Calculated properties

When rhombohedral ZnCN2 in R-3m is calculated with r²SCAN, the density-of-states mass of conduction electrons is 1.5 m_e, the effective density of states in the conduction band at room temperature is 4.4e+19 per cm³, the gap to the next-higher conduction band is 4.40 eV, the hole effective mass mp* is 0.86 m_e, the mdh* is 8.0 m_e and the hole effective density of states (Nv) at room temperature is 5.6e+20 per cm³. We ran r²SCAN on tetragonal Mg3Cu2 in P4/mbm and found that its reflectance at 450 nm is 84 %, its reflectance at 550 nm is 86 %, its reflectance at 633 nm is 87 % and its reflectance at 650 nm is 87 %. We ran r²SCAN on monoclinic Sc2CrMn3 in C2 and found that its Sc 3d contribution to N(EF) in states per eV per Sc atom is 0.93, its Cr 3d contribution to N(EF) in states per eV per Cr atom is 0.42 and its Mn 3d contribution to N(EF) in states per eV per Mn atom is 0.50. When trigonal LiMn2ZrSe6 in P-3m1 is calculated with r2SCAN+rVV10, the principal EFG component Vzz at the Li site is 0.01 ×10²¹ V/m², the principal EFG component Vzz at the Mn site is 0.24 ×10²¹ V/m², the quadrupole asymmetry parameter for manganese is 0.00, the size of the Mn NMR quadrupolar coupling CQ is 1.95 MHz, the frequency of the uppermost Mn NQR line is 0.586 MHz and the principal EFG component Vzz at the Zr site is -3.05 ×10²¹ V/m². We ran r²SCAN on orthorhombic Y2PdSn6 in Cmmm and found that its Sn 5p PDOS per atom integrated over occupied states is 2.6 and its centroid of the occupied Sn 5p PDOS (EF = 0) is -2.91 eV. We ran r2SCAN+rVV10 on Ac4Bi2N2S in C2/m and found that its worst-axis ρ0λ is 383 ×10⁻¹⁶ Ω m². We ran r²SCAN on hexagonal MgZrSe2 in P63/mmc and found that its atomic volume is 20.3 Å^3/atom. When K2CdFeCl6 in P-1 is calculated with r2SCAN+U+rVV10, the electron effective mass at 8° from c* is 0.66 m_e, the electron effective mass me* at 8° to [1−10] is 0.69 m_e and the [110]-direction electron mass is 5.6 m_e.